Computed values

Within ωB97X-D3(BJ), the activated complex in the gas-phase protolytic reaction between SiCl(CH3)3 and CH3OH that yields Si(CH3)3(OCH3) and HCl (on the S = 0 spin surface) is found to have a Si-Cl distance (breaking bond) of 2.41 Å, a Si-Cl Mayer bond order (breaking bond) of 0.67, a H-O distance (breaking bond) of 0.99 Å, a H-O Mayer bond order (breaking bond) of 0.85, a Si-O distance (forming bond) of 2.03 Å and a Si-O Mayer bond order (forming bond) of 0.51.

the transition state of the gas-phase silylation SiHCl3 + Si2Cl6 → SiHCl2SiCl3 + SiCl4 (singlet path) was studied in ωB97X-D3(BJ), where its Si-Cl distance (breaking bond) equals 2.20 Å, its Si-Cl Mayer bond order (breaking bond) equals 0.74, its Si-Si distance (breaking bond) equals 2.97 Å, its Si-Si Mayer bond order (breaking bond) equals 0.35, its Si-Si distance (forming bond) equals 2.76 Å and its Si-Si Mayer bond order (forming bond) equals 0.48.

the gas-phase transition state leading from HfCl4 + SiF(OSiH3)3 to HfCl3F + SiCl(OSiH3)3 (singlet path; second reactant: a molecular model of a fluoride; surface modeled: silica) was studied in ωB97X-D3(BJ) (remark: another of the model's groups binds in the highest saddle, which may lie too low), where its Si-Cl distance (forming bond) equals 2.37 Å and its Si-Cl Mayer bond order (forming bond) equals 0.59.

Within B3LYP-D4/C-PCM, the first transition state in the aqueous cleavage of the Si-Cl bond of SiCl(OH)2-Cl by HF2⁻ (3 further explicit waters, etchant at 1 mol/L, associative path; at this point: Si-F forms) is found to have a Si-Cl distance (bond to the leaving group) of 2.129 Å, a magnitude of the imaginary frequency of 198 cm-1, a Si-F distance (forming bond) of 2.322 Å and an angle between the forming bond and the bond to the leaving group of 173 degrees.

the TS of SiCl3(CH2CH2CH3) + Si(OCH3)(OSiH3)3 → Si(OSiH3)3(OSiCl2(CH2CH2CH3)) + CH3Cl (gas phase) (singlet path; second reactant: a molecular model of a methoxy group; surface modeled: silica) was studied in ωB97X-D3(BJ), where its Si-Cl distance (breaking bond) equals 3.43 Å, its Si-Cl Mayer bond order (breaking bond) equals 0.08, its C-O distance (breaking bond) equals 2.06 Å, its C-O Mayer bond order (breaking bond) equals 0.26, its Si-O distance (forming bond) equals 1.66 Å and its Si-O Mayer bond order (forming bond) equals 0.98.

Within ωB97X-D3(BJ), SiCl4 + AlH3 → SiHCl3 + AlH2Cl (gas-phase ligand exchange) is found to have a Si-Cl distance (reacting bond in the first reactant) of 2.02 Å, a Si-Cl Mayer bond order (reacting bond in the first reactant) of 1.25, a Hirshfeld charge on the Si in the first reactant of 0.34 e, a Al-H distance (reacting bond in the second reactant) of 1.59 Å, a Al-H Mayer bond order (reacting bond in the second reactant) of 0.95 and a Hirshfeld charge on the Al in the second reactant of 0.49 e.

gaseous SiClI⁺ (doublet, cation of: chloroiodosilylene) was studied in ωB97X-D3(BJ), where its Si-Cl distance equals 1.967 Å, its Si-I distance equals 2.325 Å and its Cl-Si-I angle equals 122 degrees.

the fourth transition state in the aqueous cleavage of the Si-Cl bond of SiCl3-Cl by water (helped by HF) (3 further explicit waters, etchant at 1 mol/L, associative path; at this point: Si-Cl breaks) was studied in B3LYP-D4/C-PCM, where its Si-Cl distance (bond to the leaving group) equals 2.505 Å and its magnitude of the imaginary frequency equals 58 cm-1.

Within ωB97X-D3(BJ), the reactant complex (RC) of the silylation AlCl3(g) + Si2H6(g) → Al(SiH3)Cl2(g) + SiH3Cl(g) (singlet state) is found to have a Si-Cl distance (bond that the reaction forms) of 3.51 Å and a Si-Cl Mayer bond order (bond that the reaction forms) of 0.03.

Within ωB97X-D3(BJ), the transition state of the gas-phase ligand exchange SnCl4 + SiH2Cl2 → SnHCl3 + SiHCl3 (singlet path) is found to have a Si-Cl distance (forming bond) of 2.30 Å and a Si-Cl Mayer bond order (forming bond) of 0.69.

Within ωB97X-D3(BJ), the reactant-side complex (gas-phase oxidative addition, CuI + SiH2Cl2 → Cu(SiH2Cl)ClI) (singlet state) is found to have a Si-Cl distance (bond that the reaction breaks) of 2.11 Å, a Si-Cl Mayer bond order (bond that the reaction breaks) of 0.92, a Cu-Si distance (bond that the reaction forms) of 2.89 Å, a Cu-Si Mayer bond order (bond that the reaction forms) of 0.09, a Cu-Cl distance (bond that the reaction forms) of 2.24 Å and a Cu-Cl Mayer bond order (bond that the reaction forms) of 0.48.

Within ωB97X-D3(BJ), the transition state for the gas-phase ligand-exchange reaction SiCl4 + AlI3 → SiCl3I + AlClI2 (on the S = 0 spin surface) is found to have a Si-Cl distance (breaking bond) of 2.32 Å, a Si-Cl Mayer bond order (breaking bond) of 0.70, a Al-I distance (breaking bond) of 2.56 Å, a Al-I Mayer bond order (breaking bond) of 0.79, a Si-I distance (forming bond) of 2.72 Å and a Si-I Mayer bond order (forming bond) of 0.70.